Computed values

## theta-Al₂O₃, vacancy–vacancy defect pair (v(O)–v(O)), charge -1, spin 1/2, on the O site with 3 Al at a mean 1.83 Å and the O site with 3 Al at a mean 1.79 Å, about C1 symmetry, nucleus: O with 4 Al at 1.84 to 2.00 Å, 4.42 Å from the atom with the most spin
r2SCAN on HSE06 geometries results
remark: in a test radical the isotropic part was over 25% off the all-electron value
isotropic ¹⁷O hyperfine constant A_iso: -43.6 MHz
¹⁷O dipolar hyperfine coupling T (A∥ = a_iso + 2T): -3.42 MHz

## monoclinic HfO2 (P21/c), Ca on Hf's site next to S on O's site, charge +1, spin 1/2, on the O site with 3 Hf at a mean 2.08 Å, about C1 symmetry, nucleus: O with 1 S at 2.09 Å and 3 Hf at 2.15 to 2.20 Å, 2.09 Å from the atom with the most spin
PBEsol on HSE06 geometries results
remark: this charge is never the stable one
isotropic ¹⁷O hyperfine constant A_iso: -40.6 MHz
¹⁷O dipolar hyperfine coupling T (A∥ = a_iso + 2T): -33.1 MHz
¹⁷O quadrupolar coupling constant CQ: -3.96 MHz
net spin within the atom's Voronoi cell: 0.209 electrons

## m-ZrO₂, N–Y defect pair (N(O)–Y(Zr)), charge +1, spin 1/2, on the O site with 3 Zr at a mean 2.09 Å, about C1 symmetry, nucleus: O with 1 N at 1.38 Å and 3 Zr at 2.29 to 2.32 Å, 1.38 Å from the atom with the most spin
HSE results
isotropic ¹⁷O hyperfine constant A_iso: -13.3 MHz
¹⁷O dipolar hyperfine coupling T (A∥ = a_iso + 2T): -23.3 MHz
¹⁷O quadrupolar coupling constant CQ: -11.5 MHz
asymmetry parameter of the electric-field-gradient (EFG) tensor: 0.47
net spin within the atom's Voronoi cell: 0.126 electrons
net s-electron spin within the atom's projector augmented-wave sphere: 0.002 electrons

## beta-Ga₂O₃ (#12), Ga-site As (As(Ga)), charge +1, spin 1/2, on the Ga site with 4 O at a mean 1.84 Å, about Cs symmetry, nucleus: O with 1 As at 1.77 Å and 2 Ga at 1.90 to 2.11 Å, 1.77 Å from the atom with the most spin, mean of 2 alike
PBEsol on HSE06 geometries results
remark: this charge is never the stable one
isotropic ¹⁷O hyperfine constant A_iso: -55.1 MHz
¹⁷O dipolar hyperfine coupling T (A∥ = a_iso + 2T): -9.27 MHz
¹⁷O quadrupolar coupling constant CQ: 7.68 MHz
net spin within the atom's Voronoi cell: 0.057 electrons

## HfZrO₄ (#7), La–Ta defect pair (La(Zr)–Ta(Hf)), polar orthorhombic phase, Hf and Zr in alternate (001) planes, charge +1, spin 1/2, about C1 symmetry, nucleus: O with 1 O at 2.07 Å, 2 Hf at 2.20 to 2.33 Å and 2 Zr at 2.22 to 2.27 Å, 2.07 Å from the atom with the most spin
HSE results
remark: a lower, rearranged state exists
isotropic ¹⁷O hyperfine constant A_iso: -72.4 MHz
¹⁷O dipolar hyperfine coupling T (A∥ = a_iso + 2T): -65.6 MHz
¹⁷O quadrupolar coupling constant CQ: -6.40 MHz
asymmetry parameter of the electric-field-gradient (EFG) tensor: 0.20
net spin within the atom's Voronoi cell: 0.401 electrons
net s-electron spin within the atom's projector augmented-wave sphere: 0.011 electrons